Computed values

Au2Rh6Zr (space group #71) by DFT (r2SCAN) → density 13.35 g/cm³, mean distance to the nearest neighbour 2.727 Å, lattice constant a 3.890 Å, lattice constant b 8.391 Å, lattice constant c 8.405 Å, mean distance from the Zr site to its 12 nearest neighbours 2.768 Å
Fe2PtCu8 (space group C2/m) by DFT (r2SCAN) → density 10.21 g/cm³, mean distance to the nearest neighbour 2.519 Å, lattice constant a 13.28 Å, lattice constant b 3.578 Å, lattice constant c 5.760 Å, β of the conventional cell 104.5 °